We ran HISS on a regular C-C bond with added 2 H near the interface of SiO2 on the polar faces of 4H-SiC (model 4) (1.1 Å into the 4H-SiC from interface 1, the Si face, (0001), of 4H-SiC against SiO2) (remark: one site in one model; a metastable level in HSE06; the defect moves or rebonds away from this site; the same calculation in HSE06 missed its lab check) and found that its thermodynamic transition level ε(+2/+1) relative to the 4H-SiC valence band maximum is 1.16 eV and its thermodynamic transition level ε(+1/0) relative to the 4H-SiC valence band maximum is 0.02 eV.